SnInAu8Pd2 (P-1, no. 2), -0.75% biaxial strain parallel to (001) by DFT (r2SCAN) → density of states within about 0.4 eV of the Fermi level 0.306 states/eV per atom, mean in-plane stress, positive in tension -0.790 GPa
Zn9Ni2Au (P4/mmm) by DFT (r2SCAN) → density of states within about 0.4 eV of the Fermi level 0.295 states/eV per atom
Cu5Co9 (Amm2, no. 38) by DFT-PBEsol → density of states within about 0.4 eV of the Fermi level 0.956 states/eV per atom, spin polarisation near the Fermi level -61.02 %, largest spin moment on one atom 1.584 μB
ordered Sn2CdS0.5Te2.5 (P3m1, no. 156), at the lattice parameters of Sn4Ge2STe5 by hybrid DFT (HSE06) → density of states within about 0.4 eV of the Fermi level 0.095 states/eV per atom
PtAgSr6 (P3, no. 143) by DFT-PBEsol → density of states within about 0.4 eV of the Fermi level 0.760 states/eV per atom, energy relative to the R-3 order 4.692 meV/atom
In2Se (Pnnm), at 4 GPa by HLE17 → density of states within about 0.4 eV of the Fermi level 0.272 states/eV per atom
Cr2Mo3HfN6 (P3m1, no. 156) by DFT-PBEsol → density of states within about 0.4 eV of the Fermi level 0.554 states/eV per atom
ordered Ba0.5Sr0.5MgAg (Cmcm, no. 63) by DFT-PBEsol → density of states within about 0.4 eV of the Fermi level 0.674 states/eV per atom, energy relative to the Fmm2 order -0.422 meV/atom
Co2MnCrZr2 (Cmcm, no. 63), -3% biaxial strain parallel to (100) by DFT (r2SCAN) (remark: doubtful: it relaxed to a cell whose proportions differ from the given one's by over 8%) → density of states within about 0.4 eV of the Fermi level 0.851 states/eV per atom, spin polarisation near the Fermi level -9.20 %, largest spin moment on one atom 2.828 μB, energy relative to the unstrained cell 20.17 meV/atom, mean in-plane stress, positive in tension -5.790 GPa
YLa5Sb6 (C2/m, no. 12) by TM → density of states within about 0.4 eV of the Fermi level 0.184 states/eV per atom
Ta4BaO6 (P4/mmm, no. 123) by DFT (LDA) → density of states within about 0.4 eV of the Fermi level 0.213 states/eV per atom
TiRuPtZn (I-4m2), on the lattice of TiCoPtZn by OFR2 → density of states within about 0.4 eV of the Fermi level 0.179 states/eV per atom